1. amorphous InGaZnO4 of low density (5.53 g/cm³), Zn atom (neighbours O at 1.92, 1.92, 1.92 and 2.27 Å; nearest metal Ga at 3.09 Å; 2.8 Å from the defect) at interstitial H (charge +1; as a hydroxyl; nearest metals In at 2.6 Å, In at 2.6 Å, Zn at 2.8 Å, Ga at 3.0 Å and Ga at 3.0 Å): HSE06 ΔSCF on r2SCAN geometries (remark: not checked against measurements; a learned potential made the glass; without the cell's charged background, about 0.2 eV higher per unit of positive charge) core-level Zn 2p binding-energy shift (relative to its element's mean in the defect-free film) 0.46 eV